DFT results

NaAgGa2Te4 (I-4) was studied in HSE, where its effective mass of electrons equals 0.14 m0.